Computed values

Formula & Space group & Case & Theory & Result \\
\hline
In2SeS & P-6m2 & +2% biaxial strain in the (0001) plane, other dimensions held & r²SCAN+D3(BJ) & hole mass (harmonic mean over directions) 0.247 m_e; energy relative to the unstrained cell 6.558 meV/atom; mean in-plane stress, positive in tension 1.850 GPa \\
SnPbZr$_2$O$_6$ & Pmm2 & - & r2SCAN & hole mass (harmonic mean over directions) 0.605 m_e \\